CdCaO2 (No. 115)
functional: PET-OMat-S (machine-learned potential)
volume: 17.5 Å3/atom

InGaAsSb (Pmn21)
functional: GGA-PBEsol
calculated electronic band gap: 0.00 eV